At the PBEsol level, ordered Mg$_{0.125}$Zn$_{0.875}$O (Cm) shows a lattice constant a of 21.59 Å, a lattice constant b of 3.247 Å, a lattice constant c of 5.606 Å, a density of 5.338 g/cm³, a mean distance to the nearest neighbour of 1.971 Å and a β of the conventional cell of 105.0 °.

According to PBEsol, strontium stannate (Imma) has a lattice constant a of 5.718 Å, a lattice constant b of 8.056 Å, a lattice constant c of 5.773 Å, a density of 6.353 g/cm³ and a mean distance to the nearest neighbour of 2.147 Å. When SrSnO3 (orthorhombic, Pnma) is measured, the density is 6.56 g/cm³ (powder, X-ray density).

At the r2SCAN level, Na$_2$TaNbO$_6$ (C2) shows a lattice constant a of 5.162 Å, a lattice constant b of 9.657 Å, a lattice constant c of 5.515 Å, a density of 5.136 g/cm³, a mean distance to the nearest neighbour of 2.037 Å and a β of the conventional cell of 102.0 °.

According to PBE+U, KCoCrF$_6$ (C2/c) has a lattice constant a of 10.35 Å, a lattice constant b of 10.55 Å, a lattice constant c of 7.262 Å and a β of the conventional cell of 134.2 °.

According to PBEsol, HfPb$_5$C$_3$Ge$_3$ (P3m1) (at 8 GPa) has a lattice constant a of 3.421 Å, a lattice constant c of 23.80 Å, a density of 10.11 g/cm³, a mean distance to the nearest neighbour of 2.401 Å, a shortest distance from Pb to its first shell of neighbours of 2.171 Å and a longest distance from Pb to its first shell of neighbours of 2.923 Å.

According to r2SCAN, Ag$_3$Cu$_4$Al$_3$ (P3m1) (+4.5% biaxial strain in the (0001) plane) has a lattice constant a of 2.927 Å, a lattice constant c of 20.39 Å, a density of 7.228 g/cm³, a mean distance to the nearest neighbour of 2.600 Å, a shortest distance from Ag to its first shell of neighbours of 2.715 Å and a longest distance from Ag to its first shell of neighbours of 2.927 Å.

According to PBEsol, ordered Hf$_{0.5}$Zr$_{0.5}$Se$_2$ (I$\bar{4}$m2) (+3% uniaxial strain along [001]) has a lattice constant a of 5.262 Å, a lattice constant c of 11.25 Å, a density of 6.244 g/cm³, a mean distance to the nearest neighbour of 2.634 Å, a shortest distance from Zr to its first shell of neighbours of 2.637 Å and a longest distance from Zr to its first shell of neighbours of 2.668 Å.

According to PBEsol, Ta$_2$VN$_3$ (P$\bar{6}$) (-0.8% uniaxial strain along [1-100]) has a lattice constant a of 5.059 Å, a lattice constant c of 2.822 Å, a density of 12.01 g/cm³, a mean distance to the nearest neighbour of 2.042 Å, a shortest distance from Ta to its first shell of neighbours of 2.012 Å and a longest distance from Ta to its first shell of neighbours of 2.129 Å.